Simulation summary

formula & symmetry & method & result \\
\hline
KCuPdS$_{5}$ (potassium copper palladium sulfide) & P2$_{1}$/m, monoclinic & r²SCAN & NN S–S separation 2.04 Å; NN Cu–S separation 2.24 Å; NN Pd–S separation 2.36 Å; NN K–S separation 3.29 Å \\
Ca2LaZn3 & P4/mmm & r²SCAN & NN Ca–Zn separation 3.17 Å; NN La–Zn separation 3.25 Å \\
Cu2BrCl3 & C2/m & r²SCAN+U+rVV10 & NN Cu–Cl separation 2.28 Å; NN Cu–Br separation 2.41 Å \\
RbKTl$_{2}$I$_{8}$ (rubidium potassium thallium iodide) & I$\bar{4}$, tetragonal & r²SCAN+rVV10 & NN Tl–I separation 2.81 Å; NN K–I separation 3.56 Å; NN Rb–I separation 3.62 Å \\
Hf$_{6}$Rh$_{5}$Zn intermetallic & Immm, orthorhombic & r²SCAN & NN Hf–Rh separation 2.74 Å; NN Hf–Zn separation 2.84 Å \\
BaAlPaO$_{5}$ (barium aluminum protactinium oxide) & C2/c, monoclinic & r²SCAN & NN Al–O separation 1.79 Å; NN Pa–O separation 2.12 Å; NN Ba–O separation 2.57 Å \\
La2RhZn5 & Cmcm & r²SCAN & NN Zn–Zn separation 2.50 Å; NN Rh–Zn separation 2.55 Å; NN La–Rh separation 3.03 Å; NN La–Zn separation 3.10 Å \\
K$_{2}$RhOs$_{3}$O$_{12}$ (potassium rhodium osmium oxide) & R$\bar{3}$m, rhombohedral & r²SCAN & NN Os–O separation 1.83 Å; NN Rh–O separation 1.98 Å; NN K–O separation 3.05 Å \\
Ca$_{5}$Al$_{2}$Bi intermetallic & I4/mcm, tetragonal & r²SCAN & NN Al–Al separation 2.63 Å; NN Ca–Al separation 3.18 Å; NN Ca–Bi separation 3.45 Å \\
Mg$_{5}$Rh$_{6}$Bi intermetallic & Cmmm, orthorhombic & r²SCAN & NN Mg–Rh separation 2.66 Å; NN Rh–Bi separation 2.72 Å \\
Ca4RhAu & P4/mmm & r²SCAN & NN Ca–Rh separation 2.99 Å; NN Ca–Au separation 3.09 Å \\
MgTiIn$_{2}$ intermetallic & P4/mmm, tetragonal & r²SCAN & NN Ti–In separation 3.03 Å; NN Mg–Mg separation 3.06 Å \\